Calculated properties

At the r2SCAN meta-GGA level, an O atom (bonded to 2 Ga and 1 Zn; 2.60 Å from the defect) at interstitial H (charge -1; as H on metal; nearest metals Ga at 1.7 Å, Zn at 1.9 Å, Ga at 2.4 Å, Ga at 2.6 Å and Ga at 3.2 Å) in InGaZnO4 (amorphous, quench rate = 3 K/ps) (remark: such values missed their lab check; a learned potential made the glass; usually not the lowest form at this charge) shows a ¹⁷O NMR quadrupolar coupling parameter C_Q of 4.55 MHz and a quadrupolar asymmetry parameter η_Q of 0.47. At the r2SCAN meta-GGA level, an O atom (bonded to 1 In and 2 Ga at 1.84 to 2.13 Å) in amorphous In-Ga-Zn-O (In:Ga:Zn = 4:2:3) (defect-free, quenched sample 6) (remark: such values missed their lab check; a learned potential made the glass) shows a ¹⁷O NMR quadrupolar coupling parameter C_Q of 5.88 MHz and a quadrupolar asymmetry parameter η_Q of 0.07. According to LAK on r2SCAN geometries, an O atom (bonded to 3 Ga; 3.39 Å from the defect) (the lower in coupling of 2 such) at an O vacancy (charge +2; the missing O was bonded to 2 Ga and 1 Zn; nearest metals Ga at 2.0 Å, Zn at 2.4 Å, Ga at 2.9 Å, Ga at 3.0 Å and Ga at 3.1 Å) in amorphous oxide of Ga and Zn in the atomic ratio 5:1 (remark: such values missed their lab check; a learned potential made the glass; includes a lasting rearrangement of the glass) has a ¹⁷O NMR quadrupolar coupling parameter C_Q of 5.46 MHz. According to r2SCAN meta-GGA, an O atom (bonded to 2 Ga and 1 Zn; 2.60 Å from the defect) at interstitial H (charge -1; as H on metal; nearest metals Zn at 1.8 Å, In at 1.9 Å, Zn at 2.9 Å, Ga at 3.0 Å and Zn at 3.2 Å) in amorphous In-Ga-Zn-O (In:Ga:Zn = 1:1:2) (remark: such values missed their lab check; a learned potential made the glass; usually not the lowest form at this charge) has a ¹⁷O NMR quadrupolar coupling parameter C_Q of 5.49 MHz and a quadrupolar asymmetry parameter η_Q of 0.45. According to LAK on r2SCAN geometries, an O atom (bonded to 2 Ga and 1 Zn; to 3 Ga without the defect; 2.83 Å from the defect) at an O vacancy holding one H (charge +1; as H on metal; the missing O was bonded to 2 Ga and 2 Zn; nearest metals Ga at 1.7 Å, Zn at 2.5 Å, Zn at 2.7 Å, Zn at 3.4 Å and Ga at 3.6 Å) in amorphous Ga-Zn oxide (Ga:Zn = 1:2) (remark: such values missed their lab check; a learned potential made the glass; includes a lasting rearrangement of the glass) has a ¹⁷O NMR quadrupolar coupling parameter C_Q of 4.70 MHz. According to r2SCAN with semicore states, an O atom (bonded to 1 Ga and 3 Zn at 1.89 to 2.04 Å) in amorphous In-Ga-Zn-O (In:Ga:Zn = 2:1:1) (defect-free, quenched sample 4) (remark: such values missed their lab check; a learned potential made the glass) has a ¹⁷O NMR quadrupolar coupling parameter C_Q of -3.00 MHz. According to LAK on r2SCAN geometries, an O atom (bonded to 1 In and 2 Ga; 3.46 Å from the defect) at an O vacancy (charge +2; the missing O was bonded to 3 In and 1 Zn; nearest metals In at 2.3 Å, In at 2.4 Å, In at 2.4 Å, Zn at 2.7 Å and Ga at 3.6 Å) in amorphous In-Ga-Zn oxide (In:Ga:Zn = 4:1:1) (remark: such values missed their lab check; a learned potential made the glass; includes a lasting rearrangement of the glass) has a ¹⁷O NMR quadrupolar coupling parameter C_Q of 4.81 MHz. At the HSE06 on r2SCAN geometries level, an O atom (bonded to 3 Ga; 3.27 Å from the defect) at an O vacancy (charge +2; the missing O was bonded to 4 Ga; nearest metals Ga at 2.1 Å, Ga at 2.2 Å, Ga at 2.3 Å, Ga at 2.4 Å and Ga at 3.3 Å) in amorphous Ga2O3 (a-Ga2O3) (remark: such values missed their lab check; a learned potential made the glass) shows a ¹⁷O NMR quadrupolar coupling parameter C_Q of 5.23 MHz. According to HSE06 on r2SCAN geometries, an O atom (bonded to 2 In and 1 Zn; to 2 In and 2 Zn without the defect; 2.27 Å from the defect) at an O vacancy (charge 0; the missing O was bonded to 1 In, 1 Ga and 1 Zn; nearest metals Zn at 1.5 Å, Ga at 1.7 Å, In at 2.7 Å, Zn at 3.2 Å and Zn at 3.4 Å) in amorphous In-Ga-Zn-O (In:Ga:Zn = 5:1:6) (remark: such values missed their lab check; a learned potential made the glass; it may ionize in a larger cell) has a ¹⁷O NMR quadrupolar coupling parameter C_Q of 4.92 MHz. According to LAK on r2SCAN geometries, an O atom (bonded to 4 Zn; 3.08 Å from the defect) at an O vacancy holding two H (charge 0; as two H on metals; the missing O was bonded to 4 Zn; nearest metals Zn at 1.7 Å, Zn at 1.8 Å, Zn at 2.8 Å, Zn at 2.9 Å and Zn at 3.7 Å) in amorphous oxide of Ga and Zn in the atomic ratio 1:5 (remark: such values missed their lab check; a learned potential made the glass) has a ¹⁷O NMR quadrupolar coupling parameter C_Q of -1.85 MHz. At the HSE06 on r2SCAN geometries level, an O atom (bonded to 1 In and 2 Ga at 1.85 to 2.10 Å) in amorphous In-Ga-Zn-O (In:Ga:Zn = 1:2:1) (defect-free, quenched sample 4) (remark: such values missed their lab check; a learned potential made the glass) shows a ¹⁷O NMR quadrupolar coupling parameter C_Q of 5.62 MHz. According to HSE06 on r2SCAN geometries, an O atom (bonded to 1 In and 2 Ga at 1.86 to 2.20 Å) in amorphous In-Ga-Zn oxide (In:Ga:Zn = 2:2:1) (defect-free, quenched sample 2) (remark: such values missed their lab check; a learned potential made the glass; the sign means little, as η is near 1) has a ¹⁷O NMR quadrupolar coupling parameter C_Q of 2.44 MHz. According to LAK on r2SCAN geometries, an O atom (bonded to 2 Ga and 1 Zn at 1.83 to 1.90 Å) in amorphous In-Ga-Zn oxide (In:Ga:Zn = 1:4:1) (defect-free, quenched sample 1) (remark: such values missed their lab check; a learned potential made the glass; the sign means little, as η is near 1) has a ¹⁷O NMR quadrupolar coupling parameter C_Q of -4.58 MHz. According to LAK on r2SCAN geometries, an O atom (bonded to 1 In, 2 Ga and 1 Zn; 3.17 Å from the defect) at an O vacancy holding one H (charge +1; as H on metal; the missing O was bonded to 2 In and 2 Ga; nearest metals In at 2.0 Å, Ga at 2.3 Å, In at 2.3 Å, Ga at 2.4 Å and In at 2.9 Å) in amorphous In-Ga-Zn-O (In:Ga:Zn = 3:2:1) (remark: such values missed their lab check; a learned potential made the glass) has a ¹⁷O NMR quadrupolar coupling parameter C_Q of 3.29 MHz. At the HSE06 on r2SCAN geometries level, an O atom (bonded to 1 Ga and 2 Zn; 3.25 Å from the defect) at an O vacancy (charge 0; the missing O was bonded to 1 In and 2 Zn; nearest metals Zn at 1.6 Å, Zn at 1.7 Å, In at 1.9 Å, Zn at 3.0 Å and Zn at 3.0 Å) in amorphous In-Ga-Zn-O (In:Ga:Zn = 1:3:6) (remark: such values missed their lab check; a learned potential made the glass) shows a ¹⁷O NMR quadrupolar coupling parameter C_Q of 6.12 MHz. According to r2SCAN meta-GGA, an O atom (bonded to 4 In; 3.09 Å from the defect) at interstitial H (charge +1; as a hydroxyl; nearest metals In at 2.6 Å, In at 2.7 Å, In at 2.8 Å, Ga at 3.0 Å and In at 3.2 Å) in amorphous In-Ga-Zn-O (In:Ga:Zn = 10:1:1) (remark: such values missed their lab check; a learned potential made the glass) has a ¹⁷O NMR quadrupolar coupling parameter C_Q of 2.27 MHz and a quadrupolar asymmetry parameter η_Q of 0.87. At the r2SCAN with semicore states level, an O atom (bonded to 4 In at 2.08 to 2.32 Å) in amorphous In2O3 (a-In2O3) (defect-free, quenched sample 4) (remark: such values missed their lab check; a learned potential made the glass) shows a ¹⁷O NMR quadrupolar coupling parameter C_Q of -2.17 MHz.